Calculated properties

Compound & Space group & Functional & Result \\
\hline
Sc$_{2}$Co$_{5}$InB$_{2}$ & P4/mbm, tetragonal & r²SCAN & In 5p PDOS per atom integrated over occupied states 2.6; E$_{F}$-referenced center of mass of the occupied In 5p partial DOS -3.34 eV; B 2p PDOS per atom integrated over occupied states 2.7; E$_{F}$-referenced center of mass of the occupied B 2p partial DOS -3.99 eV \\
AcPt2Pb & Pmma & r²SCAN & Ac 6d PDOS per atom integrated over occupied states 2.1; E$_{F}$-referenced center of mass of the occupied Ac 6d partial DOS -3.33 eV; Ac 5f PDOS per atom integrated over occupied states 0.5; E$_{F}$-referenced center of mass of the occupied Ac 5f partial DOS -3.03 eV; Pt 5d PDOS per atom integrated over occupied states 8.9; E$_{F}$-referenced center of mass of the occupied Pt 5d partial DOS -3.23 eV \\